crystal  symmetry  system  functional  result
Fe13Sn2Ge  P4/mmm  -  DFT-r2SCAN  DOS within ~0.4 eV of EF 0.610 states/eV per atom; spin polarisation near the Fermi level -44.71 %; max. atomic spin moment ms 2.838 μ_B; formation energy referenced to the Pm3̄m phases of Fe₁₃Ge₃ and Fe₁₃Sn₃ 7.784 meV atom⁻¹
B2 nickel monoaluminide  -  point defect Hf(Al), 12.5% Hf  DFT-HSE06  DOS within ~0.4 eV of EF 0.350 states/eV per atom
Ba₂Ge₄IrPt₃  P4̄m2  neutral point defect V(Pt) (4-fold site), 30-atom cell  DFT-HSE06  DOS within ~0.4 eV of EF 0.393 states/eV per atom
N₅Y₄Zr  I4/m  neutral point defect Zr(Y), 30-atom cell  r²SCAN+SOC  DOS within ~0.4 eV of EF 0.178 states/eV per atom
Sn₂Te₃  R3̄m  point defect Se(Te) (3-fold site), 1 in 21  DFT-HSE06  DOS within ~0.4 eV of EF 0.389 states/eV per atom
CaCo3B2  P6/mmm  -  DFT-PBEsol  DOS within ~0.4 eV of EF 0.499 states/eV per atom
tetrataenite (FeNi)  -  point defect In(Fe), 1 in 16  BEEF-vdW  DOS within ~0.4 eV of EF 0.746 states/eV per atom; spin polarisation near the Fermi level -51.60 %; net spin magnetisation per cell 49.07 μ_B; max. atomic spin moment ms 2.699 μ_B
NaCl-type lutetium monoselenide  -  -  DFT-PBEsol  DOS within ~0.4 eV of EF 0.428 states/eV per atom
Ga₂SnY₅  Fmmm  neutral point defect V(Ga), 32-atom cell  HISS  DOS within ~0.4 eV of EF 0.664 states/eV per atom
Al₅HfRh₆  C2/m  neutral point defect Hf(Al) (site 2 of 3), 36-atom cell  SCAN  DOS within ~0.4 eV of EF 0.413 states/eV per atom
Ga₂OY₄  I4/mmm  neutral point defect Y(Ga), 35-atom cell  DFT-PBEsol  DOS within ~0.4 eV of EF 0.657 states/eV per atom
Al₅W  P6₃22  -  DFT-PBEsol  DOS within ~0.4 eV of EF 0.197 states/eV per atom